formula	case	functional	remark	ΔM_spin of the FM slab upon adsorption [μB per molecule]
bare Ni(111) surface	ordered monolayer of the phosphonic acid C6H7O3P (R-PO(OH)2 → RPO3H* + ½ H2, R = phenyl), packing density 4.81 molecules/nm², 2 per supercell	r²SCAN+rVV10 on rev-vdW-DF2 geometries	not checked against measurements; uncertain by about 0.2 μB	0.2
bare Co(0001) surface	ordered monolayer of the thiol C11H25NS (R-SH → RS* + ½ H2, R = 11-aminoundecyl), packing density 5.44 molecules/nm², 2 per supercell	BEEF-vdW on rev-vdW-DF2 geometries	not checked against measurements; uncertain by about 0.2 μB	-0.3